Simulation summary

tellurium substitution for phosphorus at the TiN(001)/InP(001) interface (1.43×10¹⁴ atoms/cm²) was studied in HSE (remark: the reference site may not be converged; a lone dopant may differ; an idealized interface; the same calculation in r2SCAN failed its lab check on Si and Ge), where its dopant energy at the interface relative to that in bulk InP equals -1.37 eV.

H in an interstitial site at the interface between NiSi(010) and the Si(001) substrate (0.84×10¹⁴ atoms/cm²) was studied in r²SCAN (remark: another sort of site lies lower; an idealized interface; this method failed its lab check), where its solute segregation energy ΔE$_{seg}$ referenced to a bulk-like site in Si equals -1.27 eV, its dopant energy at the interface relative to that in bulk NiSi equals -0.65 eV and its Schottky barrier height change for electrons relative to the clean interface equals -0.06 eV.

Within r²SCAN, C_As substitutional defect at the interface between Au(001) and GaAs(001) (1.56×10¹⁴ atoms/cm²) (remark: an idealized interface; this method failed its lab check on Si and Ge) is found to have a dopant energy at the interface relative to that in bulk GaAs of -0.51 eV and a Schottky barrier height change for electrons relative to the clean interface of 0.12 eV.

C_Si at the NiSi(001)/Si(001) interface (1.12×10¹⁴ atoms/cm²) was studied in r²SCAN (remark: another sort of site lies lower; the contact is strongly strained; an idealized interface; this method failed its lab check), where its solute segregation energy ΔE$_{seg}$ referenced to a bulk-like site in Si equals -0.95 eV, its dopant energy at the interface relative to that in bulk NiSi equals -3.10 eV and its transfer energy from bulk Si to bulk NiSi equals 2.15 eV.

Sb_Si at the NiSi(212)/Si(001) interface (0.56×10¹⁴ atoms/cm²) was studied in r²SCAN (remark: the contact is strongly strained; the reference site may not be converged; an idealized interface; this method failed its lab check), where its solute segregation energy ΔE$_{seg}$ referenced to a bulk-like site in Si equals -0.75 eV and its dopant energy at the interface relative to that in bulk NiSi equals -1.23 eV.

Be substituting for Ge or Si at the Ge/Si(110) heterointerface (1.59×10¹⁴ atoms/cm²) was studied in HSE, where its solute segregation energy ΔE$_{seg}$ referenced to a bulk-like site in Si equals -1.21 eV, its solute segregation energy ΔE$_{seg}$ referenced to a bulk-like site in Ge equals 0.17 eV and its impurity energy in bulk germanium relative to bulk silicon equals -1.38 eV.

InAs on (001) GaSb with Sc substitution for Ga at the interface (1.33×10¹⁴ atoms/cm²) was studied in HSE, where its dopant energy at the interface relative to that in bulk GaSb equals -0.07 eV and its change in the band offsets of InAs relative to GaSb equals -0.03 eV.

P_Si at the ZrSi$_{2}$(010)/Si(001) interface (1.69×10¹⁴ atoms/cm²) was studied in HSE (remark: the contact is strongly strained; an idealized interface; the same calculation in r2SCAN failed its lab check), where its solute segregation energy ΔE$_{seg}$ referenced to a bulk-like site in Si equals -0.71 eV, its dopant energy at the interface relative to that in bulk ZrSi$_{2}$ equals 0.00 eV and its transfer energy from bulk Si to bulk ZrSi$_{2}$ equals -0.71 eV.

In$_{0.25}$Ga$_{0.75}$N on (0001) GaN with C substitution for N at the interface (2.85×10¹⁴ atoms/cm²) was studied in HSE, where its dopant energy at the interface relative to that in bulk GaN equals -0.17 eV, its dopant energy at the interface relative to that in bulk In$_{0.25}$Ga$_{0.75}$N equals -0.03 eV and its energy change on moving the impurity from the interior of GaN to the interior of In$_{0.25}$Ga$_{0.75}$N equals -0.15 eV.

Pb replacing Ge or Si at the interface between Si$_{0.75}$Ge$_{0.25}$ and the Si(110) substrate (1.19×10¹⁴ atoms/cm²) was studied in r²SCAN (remark: the alloy is an ordered stand-in), where its solute segregation energy ΔE$_{seg}$ referenced to a bulk-like site in Si equals -0.02 eV, its dopant energy at the interface relative to that in bulk Si$_{0.75}$Ge$_{0.25}$ equals -0.03 eV, its transfer energy from bulk Si to bulk Si$_{0.75}$Ge$_{0.25}$ equals 0.01 eV and its change in the band discontinuities (Si$_{0.75}$Ge$_{0.25}$ minus silicon) equals 0.00 eV.

Within r²SCAN, S_Ge at the NiGe(212)/Ge(001) interface (1.55×10¹⁴ atoms/cm²) (remark: a nearly equal site gives another shift; the contact is strongly strained; the reference site may not be converged; an idealized interface; this method failed its lab check) is found to have a solute segregation energy ΔE$_{seg}$ referenced to a bulk-like site in Ge of -1.73 eV, a dopant energy at the interface relative to that in bulk NiGe of -0.43 eV and a transfer energy from bulk Ge to bulk NiGe of -1.30 eV.

N replacing Ge or Si at the interface between Si$_{0.75}$Ge$_{0.25}$ and the Si(001) substrate (0.84×10¹⁴ atoms/cm²) was studied in r²SCAN (remark: another sort of site lies lower; the alloy is an ordered stand-in; a nearly equal site gives another shift), where its solute segregation energy ΔE$_{seg}$ referenced to a bulk-like site in Si equals -0.13 eV, its dopant energy at the interface relative to that in bulk Si$_{0.75}$Ge$_{0.25}$ equals 0.02 eV and its change in the band discontinuities (Si$_{0.75}$Ge$_{0.25}$ minus silicon) equals 0.01 eV.

CaF$_{2}$ on Si(111) with Ga incorporated on Si sites at the interface (1.95×10¹⁴ atoms/cm²) was studied in HSE (remark: a nearly equal site gives another shift; this method puts another site lower; an idealized interface; this method failed its lab check), where its solute segregation energy ΔE$_{seg}$ referenced to a bulk-like site in Si equals -0.10 eV.

interstitial hydrogen at the interface of GeO$_{2}$ grown on (001)-oriented germanium (1.55×10¹⁴ atoms/cm²) was studied in HSE (remark: a nearly equal site gives another shift; an idealized interface; this method failed its lab check), where its solute segregation energy ΔE$_{seg}$ referenced to a bulk-like site in Ge equals -1.09 eV and its dopant-induced potential step at the GeO$_{2}$/Ge interface (positive when GeO$_{2}$ bands rise relative to Ge) equals -0.88 eV.

Se_Si at the PtSi(110)/Si(111) interface (1.3×10¹⁴ atoms/cm²) was studied in r²SCAN (remark: an idealized interface; this method failed its lab check), where its solute segregation energy ΔE$_{seg}$ referenced to a bulk-like site in Si equals -1.95 eV, its dopant energy at the interface relative to that in bulk PtSi equals -2.42 eV, its transfer energy from bulk Si to bulk PtSi equals 0.47 eV and its Schottky barrier height change for electrons relative to the clean interface equals -0.06 eV.

Within r²SCAN, N_Si at the abrupt SiO$_{2}$/Si(001) interface (0.84×10¹⁴ atoms/cm²) (remark: another sort of site lies lower; an idealized interface; this method failed its lab check) is found to have a solute segregation energy ΔE$_{seg}$ referenced to a bulk-like site in Si of -1.27 eV and a dopant-induced potential step at the SiO$_{2}$/Si interface (positive when SiO$_{2}$ bands rise relative to Si) of -0.04 eV.